First-principles data

cubic Ni3Si (Pm-3m), dissolved Y, rich limits from the elemental reference phases or the onset of spontaneous vacancy formation, neglecting secondary compound phases by RPBE on r²SCAN geometries (remark: the same calculation in r2SCAN missed its lab check) -> activation energy for Ni-vacancy-mediated diffusion at equilibrium under Ni-rich conditions, referenced to the most stable site 3.73 eV, Q (V_Ni mechanism, equilibrium, Si-rich, from the most stable site) 1.37 eV